Cs$_2$SnCl$_6$ [P$\bar{3}$m1], (10$\bar{1}$0) surface, film thickness 12.5 Å; DFT (LDA) (remark: doubtful: it includes the strain energy of another functional's geometry); surface energy σ: 0.17 J m⁻²
tolovkite (IrSbS) [P213], (001) surface, 9.0 Å film; PET-OMat-S (machine-learned potential); surface energy σ: 1.03 J m⁻²